Compound & Symmetry & System & Theory & Remark & Result \\
\hline
third transition state in the aqueous cleavage of the Si-O bond of Si(CH3)(OH)2-OH (a cluster model of a low-k organosilicate) by HF2⁻ & - & 3 further explicit waters, etchant at 1 mol/L, associative path; at this point: Si-O breaks & B3LYP-D4/C-PCM & - & Si–O_LG distance (LG: leaving group) 2.260 Å; imaginary-mode frequency ν$_i$ (magnitude) 117 cm-1 \\
an isolated pair of neutral Cu and Os atoms & - & lowest electronic state found, relative to the separate atoms & scalar-relativistic ωB97M-V & not checked against measurements; lacks spin-orbit coupling, which matters here & interatomic potential energy U(r) at r = 1.6 Å 8.532 eV; interatomic potential energy U(r) at r = 1.8 Å 2.343 eV; interatomic potential energy U(r) at r = 2 Å -0.290 eV; interatomic potential energy U(r) at r = 2.2 Å -1.276 eV \\
S at the Σ7 (321)[-111] symmetric tilt grain boundary in fcc Rh & - & substituting for Rh, 3.7 solute atoms per nm² & LAK + Landauer transport & the same calculation in r2SCAN missed its lab check on pure metals' clean boundaries; the solute changed the boundary's structure; may not be converged & change in specific resistance relative to the clean grain boundary 0.054 fΩ m²; resistance–area product (RA) 0.549 fΩ m²; mean electron reflectivity 56.1 %; Landauer conductance per unit cross-sectional area 1.022 ×10¹⁵ S/m² \\
single Au atom on freestanding 1H-MoS$_2$ monolayer with two adjacent S vacancies in the top S layer & - & - & r2SCAN+rVV10 & this method missed its lab check & adsorption energy at the most stable site, relative to the isolated atom (positive = bound) 3.35 eV; transition-state energy relative to the isolated atom, for passage through the sheet 1.72 eV; ΔE at the most stable site vs. bulk Au 0.47 eV; saddle-point energy for Au permeation through the sheet, relative to bulk Au 5.54 eV; energy of the most strongly bound site measured from the adatom state on the pristine sheet -2.31 eV; energy at the through-sheet saddle point with respect to an adatom on the defect-free sheet 2.76 eV \\
Al3 N4 Y1 & Cm, No. 8 & Ni$_{i}$ defect, an ordered alloy & r2SCAN with HSE06 band edges & a lower state may be missing; such peaks were too low in GaN & peak emission energy E$_{em}$ for hole capture at charge 0 (if radiative) 1.29 eV \\
TiN & Fm-3m & in biaxial tension in (111), equal strains in the plane, free along its normal & r2SCAN & not checked against measurements; approximate; only a few wavevectors were tested & soft-phonon-limited theoretical strength (true stress) 39.3 GPa; in-plane equibiaxial strain ΔL/L$_0$ at which the lattice first becomes unstable 8.7 % \\
CH3O adsorbed on Mo(110) precovered with 10.7 F per nm² & - & 1.12 nm² cell & RPBE//rev-vdW-DF2 & the same calculation in rev-vdW-DF2 missed its lab check on clean surfaces; the layer has a lower arrangement that the search missed & formation energy taking CH$_4$(g), H$_2$O(g) and H$_2$(g) as reference states 0.44 eV; change in E$_{ads}$ with respect to the pristine surface (positive = less strongly bound) 0.13 eV \\
Al$_2$O$_3$ in non-crystalline form & - & one He atom, at one cell's bottleneck, in a ring of 6 Al and 6 O atoms, centred 1.7 Å from the nearest atom of the undisturbed glass, closest contact He to O 2.06 Å, at the transition state & r2SCAN+rVV10 & a learned potential made the glass & net charge on the He atom by Bader partitioning -0.05 e; max. glass-atom displacement 0.54 Å; host strain energy 0.46 eV \\
isolated neutral Fe–Ir atom pair & - & lowest electronic state found, the interaction energy over the bare nuclei's repulsion & scalar-relativistic r2SCAN & not checked against measurements; lacks spin-orbit coupling, which matters here & screening function φ(1 Å) 0.00476; screening function φ(1.1 Å) 0.00308; screening function φ(1.2 Å) 0.00195; screening function φ(1.3 Å) 0.00120; screening function φ(1.4 Å) 0.000716; screening function φ(1.5 Å) 0.000393 \\
V_O+NH near the interface of amorphous HfO$_2$ on amorphous In$_3$GaZn$_2$O$_8$ & - & 0.5 Å into the amorphous In3GaZn2O8 from interface 1 & HSE06 & one site in one model; the passivant doesn't stay bonded at the defect & total spin magnetisation in charge state +3 1 μ_B; maximum Hirshfeld spin moment on a single atom (N), charge state +3 0.55 μ_B \\
aqueous Si–N cleavage of the Si(OH)$_3$-NHSiH$_3$ cluster model of SiN_x with water as the reactant and HF as the promoter & - & 3 further explicit waters, etchant at 1 mol/L, associative path & LC-ωPBE-D3(BJ)/SMD//B3LYP-D4 & this method missed its lab check; ωB97M-V's Si-N barriers are far below those from measured etch rates & overall free-energy barrier ΔG‡ (25 °C, largest climb from the reactants or any earlier minimum, even an off-pathway one) 57.0 kJ/mol; log10 of the per-bond transition state theory rate in s⁻¹ at 25 °C in 1 M etchant 2.8 \\
layered hexagonal (held flat) ZnO with Be on 25% of the cation sites & - & stress-free, one quasi-random Zn36Be12O48 cell & LDA & not checked against measurements & total energy relative to the wurtzite structure 196.9 meV per formula unit \\
AlN(0001) surface with 75% of the surface Al sites terminated by NH$_2$ and 25% by NH$_3$ & - & band of the rock of NH2 bonded to Al (the 3rd highest in wavenumber of 3 such; 2 modes per cell), 1.0 nm² cell & PBEsol & not checked against measurements; the slab has an unscreened polarization field; rough, from few k-points & IR intensity per cell summed over both in-plane directions 460 km/mol \\
low-density a-InGaZnO$_4$ model with ρ = 4.75 g·cm⁻³ & - & O atom (neighbours Ga at 1.84 Å (which has 4 O), Zn at 1.89 Å (3 O), In at 2.09 Å (4 O); 2.82 Å from the defect) at an O vacancy (charge +2; the missing O was bonded to 1 In, 1 Ga and 1 Zn; nearest metals In at 2.3 Å, Zn at 2.4 Å, Ga at 2.7 Å, Zn at 2.9 Å and Zn at 3.5 Å) & r2SCAN with a full core hole & such values missed their lab check; a learned potential made the glass; includes a lasting rearrangement of the glass & ΔE$_{onset}$ (O K-edge XAS, relative to the same atom without the defect) 0.25 eV; O K-edge absorption centroid shift relative to the same atom without the defect -0.06 eV \\
gaseous AlH(OMe) & - & name: hydrido(methoxo)aluminium & binary-encounter-Bethe (BEB) theory on Hartree-Fock orbitals with an ωB97M-V threshold & not checked against measurements & total electron-impact ionization cross section at 50 eV 7.59 Å²; total electron-impact ionization cross section at 70 eV 7.89 Å²; total electron-impact ionization cross section at 100 eV 7.58 Å²; total electron-impact ionization cross section at 200 eV 5.93 Å²; total electron-impact ionization cross section at 500 eV 3.45 Å²; total electron-impact ionization cross section at 1000 eV 2.08 Å² \\
amorphous HfO$_2$ with 6.7 OH groups/nm² & - & F atom (in ClF, which has no bond to the surface; bonded to Cl; accepting an H bond from O) of reacted ClF3 (split into ClF (with no bond to the surface) and 2 × F (on Hf)), coverage 0.84 per nm² & HSE06 ΔSCF on r2SCAN+rVV10 geometries & not checked against measurements; one small patch, and a learned potential made the glass; other products may be lower; less sure, as electrons probably drifted into a level that the hole pulls down & F 1s BE shift (ref. average of the inequivalent Cl-bonded F atoms in ClF$_3$ gas) -3.39 eV \\